Relaxed structures from a DFT study of an N vacancy near the interface of Si3N4 on the polar faces of GaN

They can include metastable forms and reference structures, such as a clean host or a free molecule. Learned potentials proposed many of the starting structures, and made any amorphous part.

A periodic cell (Ga150H42N291Si100, net moment 1 μB), relaxed in HSE06:
583
Lattice="11.0371 11.4701 0 -11.9201 11.4701 0 -0.2932 -0.2245 23.9293" pbc="T T T"
H -4.263 10.339 0.028
H 7.23 10.321 0.027
N -1.768 12.718 0.433
N 9.729 12.703 0.44
N 0.067 6.612 0.52
N -0.42 18.087 0.529
N -2.792 15.844 0.566
N -2.291 4.41 0.686
N 3.271 5.688 0.705
N -6.023 16.544 0.719
N 0.766 3.584 0.835
N 2.203 8.843 0.802
N -0.933 9.638 0.773
N -7.184 11.079 0.783
N 4.31 11.107 0.778
N 6.564 13.444 0.822
N -4.958 13.454 0.8
N -8.128 14.141 0.843
N 3.423 14.189 0.843
N 5.699 16.459 0.759
N 1.723 20.314 0.839
N -1.392 21.089 0.789
N -3.157 7.364 0.925
N -6.202 8.081 0.901
N -10.238 11.879 0.88
N 1.25 11.9 0.859
N 0.37 15.044 0.871
N 2.628 17.248 0.897
N -3.646 18.831 0.882
N 5.263 8.116 0.982
N -4.067 10.419 1.013
N 7.421 10.419 1.013
Ga -3.196 13.965 1.211
Ga 1.835 7.007 1.255
Ga -1.33 7.846 1.341
Ga -2.248 10.99 1.295
Ga 9.239 10.972 1.314
Ga -0.045 13.155 1.343
Ga 8.307 13.97 1.254
Ga -4.167 17.015 1.272
Ga -1.804 19.285 1.33
Ga 0.407 1.67 1.355
Ga -0.534 4.875 1.416
Ga 0.846 10.177 1.377
Ga -5.407 11.754 1.447
Ga -6.26 14.67 1.357
Ga 5.264 14.654 1.416
Ga -1.003 16.324 1.363
Ga 4.322 17.738 1.419
Ga 1.332 18.485 1.364
Ga 0.389 21.626 1.397
Ga 2.575 4.024 1.481
Ga -3.629 5.572 1.453
Ga -7.563 9.325 1.496
Ga 3.921 9.389 1.516
Ga 6.092 11.755 1.456
Ga -8.55 12.329 1.482
Ga 2.937 12.388 1.451
Ga 2.169 15.557 1.493
Ga -4.469 8.626 1.556
Ga 7.024 8.641 1.578
Ga 4.822 6.379 1.692
N -3.136 13.971 3.243
N 0.359 1.743 3.335
N -2.674 2.507 3.273
N -0.508 4.831 3.333
N 1.74 7.051 3.252
N -1.355 7.844 3.301
N 0.823 10.108 3.349
N -2.257 10.937 3.284
N 9.223 10.939 3.297
N -0.089 13.207 3.328
N -6.282 14.738 3.342
N -0.975 16.296 3.299
N -4.086 17.011 3.264
N -1.829 19.305 3.296
N 2.572 4.024 3.394
N -3.598 5.553 3.375
N -7.571 9.359 3.416
N 3.911 9.378 3.429
N -5.395 11.667 3.398
N 6.093 11.669 3.41
N -8.45 12.413 3.422
N 3.034 12.425 3.404
N 5.218 14.736 3.376
N 2.134 15.473 3.427
N 4.379 17.79 3.391
N 1.243 18.553 3.352
N 0.366 21.581 3.37
N 4.79 6.339 3.541
N -4.468 8.615 3.461
N 7.002 8.618 3.477
Ga -4.916 13.469 3.936
Ga -2.736 15.744 3.928
Ga 0.795 3.505 3.998
Ga -2.268 4.271 3.982
Ga -0.033 6.599 3.982
Ga -3.12 7.337 4.011
Ga 2.127 8.848 4
Ga -0.948 9.652 3.965
Ga -4.021 10.432 3.999
Ga 7.463 10.436 4.017
Ga -10.245 11.909 3.991
Ga 1.24 11.921 3.974
Ga -1.835 12.712 3.974
Ga 9.653 12.706 3.994
Ga 6.576 13.472 3.962
Ga -8.015 14.198 4.027
Ga 3.463 14.209 4.037
Ga 0.351 14.981 3.978
Ga -5.797 16.476 4.032
Ga 5.665 16.505 4.024
Ga 2.585 17.281 3.984
Ga -0.505 18.058 3.996
Ga -3.581 18.776 3.984
Ga 1.677 20.322 4.025
Ga -1.398 21.102 3.974
Ga 2.998 5.796 4.058
Ga -6.243 8.085 4.06
Ga 5.239 8.138 4.12
Ga -7.134 11.149 4.064
Ga 4.343 11.178 4.069
N 0.813 3.508 5.948
N -2.26 4.276 5.932
N -0.052 6.585 5.933
N 2.13 8.861 5.95
N -0.951 9.648 5.923
N 1.246 11.924 5.949
N -1.832 12.695 5.941
N -4.92 13.458 5.914
N 6.568 13.457 5.933
N 0.362 14.981 5.939
N -2.717 15.748 5.895
N 2.581 17.277 5.949
N -0.512 18.047 5.947
N -3.584 18.801 5.935
N -1.398 21.109 5.934
N -1.385 1.221 5.956
N -5.361 5.033 5.964
N 3.011 5.8 5.984
N -3.131 7.344 5.952
N -6.249 8.096 5.993
N 5.229 8.106 6.03
N -9.35 8.87 5.972
N -4.025 10.415 5.952
N 7.456 10.414 5.965
N -7.136 11.156 6.003
N 4.342 11.162 6.006
N -10.236 11.922 5.963
N -8.023 14.214 5.974
N 3.462 14.213 5.984
N -5.803 16.497 5.965
Ga 0.378 1.727 6.625
Ga -2.714 2.492 6.588
Ga 2.573 4.01 6.621
Ga -0.496 4.792 6.583
Ga -3.593 5.554 6.565
Ga 4.79 6.298 6.61
Ga 1.705 7.089 6.612
Ga -1.371 7.877 6.588
Ga -4.472 8.627 6.575
Ga 7.019 8.623 6.588
Ga -7.585 9.367 6.617
Ga 3.886 9.378 6.624
Ga -10.674 10.142 6.62
Ga 0.808 10.149 6.607
Ga -2.265 10.914 6.602
Ga 9.219 10.908 6.615
Ga -5.36 11.679 6.596
Ga 6.12 11.68 6.607
Ga -8.476 12.429 6.622
Ga 3.001 12.438 6.623
Ga -0.066 13.202 6.608
Ga -3.163 13.967 6.566
Ga -6.248 14.707 6.596
Ga 5.234 14.715 6.596
Ga 2.13 15.495 6.594
Ga -0.951 16.255 6.573
Ga -4.032 17.018 6.566
Ga 4.342 17.77 6.602
Ga 1.265 18.55 6.591
Ga -1.823 19.337 6.591
N -2.719 2.495 8.538
N -0.485 4.791 8.534
N -3.599 5.565 8.5
N -6.692 6.287 8.548
N 1.714 7.088 8.542
N -1.369 7.901 8.538
N -4.482 8.629 8.519
N 7.002 8.624 8.527
N -3.165 13.968 8.523
N -6.256 14.704 8.543
N 5.226 14.706 8.545
N -0.934 16.259 8.529
N -4.041 17.033 8.5
N 1.27 18.555 8.534
N -1.816 19.369 8.544
N 0.387 1.728 8.594
N 2.576 4.014 8.567
N 4.788 6.285 8.55
N -7.589 9.355 8.555
N 3.888 9.357 8.556
N -10.667 10.142 8.589
N 0.815 10.145 8.577
N -2.266 10.908 8.563
N 9.215 10.906 8.574
N -5.373 11.666 8.558
N 6.108 11.662 8.564
N -8.474 12.434 8.576
N 3.004 12.436 8.575
N -0.055 13.199 8.582
N 2.134 15.49 8.553
Ga -2.273 4.3 9.127
Ga -0.059 6.599 9.141
Ga -3.145 7.355 9.118
Ga -6.245 8.081 9.143
Ga 5.235 8.082 9.142
Ga -2.715 15.767 9.126
Ga -0.5 18.067 9.139
Ga -3.584 18.819 9.13
Ga -1.392 1.225 9.198
Ga 0.83 3.512 9.246
Ga -5.351 5.017 9.16
Ga 3.012 5.797 9.205
Ga -9.348 8.855 9.224
Ga 2.13 8.861 9.225
Ga -4.037 10.4 9.19
Ga 7.445 10.396 9.197
Ga -7.158 11.139 9.183
Ga 4.319 11.143 9.181
Ga -1.836 12.699 9.184
Ga -4.926 13.448 9.19
Ga 6.552 13.448 9.191
Ga -8.022 14.214 9.226
Ga 3.454 14.222 9.214
Ga 0.389 14.985 9.233
Ga -5.791 16.482 9.163
Ga 2.569 17.271 9.201
Ga -0.935 9.679 9.275
Ga -10.216 11.907 9.279
Ga 1.261 11.912 9.271
Ga -1.376 21.142 9.288
N -3.137 7.375 11.031
N -2.72 15.807 11.049
N -3.576 18.84 11.043
N -1.415 1.238 11.136
N -2.28 4.336 11.051
N -5.337 4.98 11.11
N 3.004 5.801 11.146
N -0.065 6.631 11.056
N -6.233 8.044 11.077
N 5.247 8.044 11.075
N -7.196 11.09 11.12
N 4.282 11.089 11.114
N -1.857 12.712 11.124
N -5.778 16.449 11.11
N 2.562 17.276 11.148
N -0.505 18.104 11.06
N 0.828 3.525 11.238
N -9.336 8.828 11.181
N 2.144 8.83 11.173
N -4.053 10.397 11.162
N 7.43 10.389 11.165
N -10.207 11.89 11.25
N 1.273 11.894 11.245
N -4.926 13.433 11.157
N 6.553 13.428 11.156
N -8.023 14.223 11.177
N 3.456 14.225 11.167
N 0.389 15 11.231
N -0.928 9.74 11.307
N -1.369 21.204 11.322
Ga -2.704 2.56 11.699
Ga -0.519 4.863 11.655
Ga -3.607 5.621 11.716
Ga -6.68 6.249 11.711
Ga 4.798 6.249 11.706
Ga -1.392 7.896 11.73
Ga -4.481 8.586 11.704
Ga 6.999 8.579 11.713
Ga -7.55 9.277 11.75
Ga 3.93 9.277 11.747
Ga -5.446 11.632 11.734
Ga 6.036 11.624 11.724
Ga -3.142 14.033 11.698
Ga -0.96 16.336 11.655
Ga -4.048 17.085 11.723
Ga -1.833 19.361 11.748
Ga 0.355 1.705 11.845
Ga 1.67 7.05 11.812
Ga -0.087 13.181 11.836
Ga -6.254 14.684 11.784
Ga 5.225 14.682 11.775
Ga 1.226 18.521 11.828
Ga 2.606 4.05 11.93
Ga -2.352 11.002 11.862
Ga 9.128 10.996 11.873
Ga -8.439 12.426 11.87
Ga 3.044 12.429 11.857
Ga 2.169 15.522 11.921
Ga -10.55 10.103 12.011
Ga 0.926 10.104 11.998
H 0.227 1.504 13.39
H -8.243 12.564 13.445
H 3.277 12.57 13.436
H -0.222 12.984 13.38
N -2.949 14.418 13.547
N -2.53 2.942 13.55
N -0.683 5.19 13.584
N -3.393 5.767 13.632
N -6.451 6.096 13.606
N 5.014 6.096 13.596
N -1.493 7.81 13.624
N -4.498 8.277 13.591
N 6.98 8.265 13.602
N -5.804 11.516 13.574
N 5.678 11.479 13.559
N -1.122 16.67 13.587
N -3.839 17.225 13.638
N -1.941 19.278 13.645
N 1.386 7.132 13.729
N -7.423 8.674 13.74
N 4.053 8.676 13.73
N 2.949 4.279 13.804
N 2.531 15.747 13.795
N 0.942 18.606 13.754
N 1.563 9.816 13.933
N -2.886 11.475 13.941
N 8.592 11.457 13.94
N -6.336 14.61 13.886
N 5.151 14.59 13.872
H -0.014 4.53 14.009
N -9.906 9.821 13.961
H -0.449 16.01 14.004
Si -2.323 4.565 14.078
H -7.219 9.606 14.128
H 4.257 9.607 14.12
H 6.123 14.841 14.081
H -5.368 14.879 14.094
Si -2.755 16.036 14.086
Si -3.086 7.412 14.15
Si -5.984 7.609 14.196
Si 5.485 7.603 14.196
Si -3.533 18.865 14.168
Si -0.229 6.83 14.257
Si -0.677 18.303 14.286
H 0.047 14.127 14.441
Si -7.372 16.125 14.367
Si 4.132 16.11 14.36
H 0.472 2.644 14.466
Si 2.374 8.339 14.464
H -2.146 10.976 14.486
H 9.336 10.968 14.489
Si 1.938 19.81 14.488
Si -4.507 11.199 14.641
Si 6.97 11.164 14.634
Si -6.274 12.838 14.628
Si 5.191 12.803 14.598
Si -3.052 13.193 14.718
Si 8.412 13.175 14.714
N 0.142 14.874 15.132
N 0.566 3.393 15.153
Si 0.903 10.591 15.236
Si 2.185 3.912 15.282
Si -10.568 10.597 15.265
N 6.838 12.832 15.299
N -4.624 12.865 15.308
Si 1.759 15.388 15.267
N 1.099 12.265 15.504
N -10.372 12.27 15.552
N -2.267 4.31 15.742
N -0.8 10.645 15.651
N -1.24 22.118 15.661
N 2.941 14.212 15.846
N -2.687 15.777 15.75
N -1.358 1.826 15.905
N 5.671 7.641 15.905
N -5.784 7.67 15.903
N -3.022 7.862 15.853
N 6.596 10.155 15.937
N 4.232 11.939 15.904
N -7.228 11.977 15.935
N -1.783 13.308 15.913
N -8.527 14.228 15.856
N -3.48 19.27 15.88
N -0.411 6.773 16
N -4.875 10.206 15.956
N -0.863 18.224 16.036
N 2.791 8.051 16.141
N -7.227 16.337 16.092
N 4.287 16.293 16.09
Si -0.853 3.45 16.164
N -8.667 8.047 16.173
Si -1.261 14.932 16.157
Si -0.084 0.792 16.293
Si -0.515 12.26 16.278
Si 2.596 12.649 16.275
Si -8.868 12.671 16.307
H -2.425 5.094 16.36
N 1.936 5.259 16.402
Si -4.443 8.61 16.445
H -2.887 16.534 16.39
N 1.536 16.739 16.393
Si 7.021 8.557 16.457
Si -1.689 7.569 16.889
Si -7.096 7.949 16.903
Si 4.351 7.931 16.89
N -10.214 9.992 16.893
N 1.275 10.002 16.867
Si 5.275 10.855 16.923
Si -6.191 10.905 16.963
Si 4.109 14.804 16.984
Si -7.358 14.851 16.996
Si -2.173 18.968 16.952
Si 0.477 5.75 17.144
H 5.985 13.507 17.074
Si 3.425 5.413 17.214
H -5.443 13.592 17.161
Si 3.029 16.866 17.201
Si 0.08 17.232 17.153
Si -0.372 10.168 17.267
Si -0.833 21.626 17.277
N -7.238 9.599 17.518
N 4.225 9.583 17.508
N -0.413 4.204 17.609
Si -8.966 9.171 17.601
Si 2.499 9.158 17.587
N -0.777 15.671 17.595
N 5.258 13.813 17.724
H -4.698 6.031 17.832
N -6.194 13.902 17.774
N -1.203 8.906 17.919
N 2.152 12.825 17.919
N -1.655 20.349 17.928
N -0.148 0.281 17.998
N -0.562 11.745 17.986
N -9.277 12.829 17.961
H -5.124 17.268 17.995
N -2.109 6.41 18.07
N 3.976 6.748 18.1
N 3.645 18.173 18.096
N 3.502 4.021 18.193
N 7.06 8.73 18.167
N -4.409 8.791 18.158
N -5.118 11.636 18.234
N 6.404 11.567 18.183
N 3.074 15.472 18.201
N -2.579 17.818 18.165
H -9.869 12.111 18.348
H 1.599 12.086 18.326
H -2.907 13.584 18.36
N 0.541 6.774 18.558
H 8.321 13.596 18.598
N 0.158 18.235 18.581
Si -3.576 5.975 18.783
Si 7.359 10.322 18.886
Si -4.138 10.395 18.9
Si 2.259 14.192 18.938
Si -1.426 3.877 19.037
Si -9.117 14.197 18.984
Si -1.72 15.347 19.042
Si -4.03 17.255 18.98
N -1.832 2.193 19.094
N -2.179 13.641 19.071
Si 5.464 12.733 19.16
Si -6.118 12.844 19.248
N -3.123 4.42 19.336
N -9.35 8.852 19.335
N 2.072 8.862 19.324
Si -0.946 6.483 19.357
Si -1.506 12.108 19.409
Si 9.91 12.133 19.398
Si -1.353 17.966 19.388
N -2.502 10.666 19.494
N 8.974 10.651 19.492
N -3.4 15.748 19.466
Si -1.385 9.283 19.623
Si -1.807 20.754 19.63
Si -4.975 8.129 19.713
Si 6.492 8.073 19.74
Si 4.165 6.335 19.843
Si 3.851 17.751 19.818
Si 1.511 7.302 19.917
Si 1.167 18.745 19.931
N 1.454 3.033 20.037
N -6.94 11.356 20.005
N 4.55 11.382 19.96
N -7.81 13.755 20.039
N 0.91 14.507 19.987
N -0.535 4.949 20.065
N 3.419 13.736 20.096
N -0.887 16.444 20.082
N -3.993 6.846 20.233
N 4.996 16.363 20.175
N 2.443 5.91 20.253
N -1.6 7.755 20.301
N -6.579 7.921 20.275
N 4.853 7.978 20.254
N -4.832 9.741 20.337
N 6.658 9.717 20.332
N -6.732 16.584 20.278
N 2.146 17.344 20.259
N -4.428 18.295 20.32
N -2.009 19.241 20.328
Si -4.361 4.035 20.436
N 5.977 13.937 20.371
N -9.741 11.817 20.508
N 1.707 11.793 20.512
N -5.454 13.99 20.54
Si 1.158 4.672 20.601
N -0.041 9.886 20.581
Si -9.736 10.074 20.576
Si 1.71 10.069 20.578
Si 0.763 16.142 20.635
N -0.447 21.373 20.558
Si -6.702 9.721 20.823
Si 4.791 9.722 20.796
Si -8.102 12.234 20.806
Si 3.348 12.184 20.803
Si -3.915 14.691 20.764
Si 4.473 14.821 20.754
Si -6.883 15.048 20.822
Si 1.121 1.585 21.043
N -0.501 0.94 21.103
H -0.406 10.687 21.109
N -0.91 12.407 21.108
Si 0.712 13.084 21.062
H -0.82 22.168 21.084
Si -2.8 7.344 21.456
Si -3.215 18.828 21.473
N 0.271 18.837 21.546
H -0.281 19.691 21.493
N 0.652 7.387 21.569
H 0.096 8.24 21.551
N -8.355 9.85 21.704
N 3.135 9.892 21.676
Si -4.219 10.045 21.937
Si 7.275 10.063 21.921
N -4.114 4.299 22.175
N -3.525 11.672 22.19
N 7.935 11.73 22.154
N 0.781 4.813 22.322
N -3.297 8.684 22.341
N 8.227 8.728 22.347
N 0.419 16.322 22.346
N -2.352 17.464 22.327
N -1.936 6.005 22.356
N -5.956 10.116 22.427
N 5.54 10.125 22.411
Si -2.109 12.76 22.438
N -7.76 15.146 22.408
N 4.093 15.1 22.41
Si -1.673 1.244 22.489
N -1.376 3.023 22.526
H -4.326 12.219 22.519
H 7.127 12.277 22.465
N -7.857 12.401 22.49
N 3.676 12.405 22.473
N 1.307 13.769 22.544
N 1.565 2.206 22.586
H -5.986 6.121 22.56
Si -0.18 6.218 22.617
H 4.542 6.304 22.645
N -1.577 14.487 22.576
Si -0.587 17.694 22.628
Si -2.834 15.755 22.678
Si -2.518 4.387 22.838
Si 5.35 16.194 22.934
Si 0.339 3.338 23.034
Si -7.442 10.802 22.959
Si 4.068 10.82 22.95
Si 3.029 13.866 23.049
Si -8.629 13.788 23.054
Si 0.063 14.838 23.08
Si 4.309 5.062 23.39
H 1.985 8.681 23.713
H -1.298 9.396 23.684
H 1.488 20.096 23.748
H -1.759 20.851 23.699
H -3.505 7.317 23.846
H -6.46 7.916 23.812
H -3.975 18.856 23.814
H 4.989 7.85 23.893
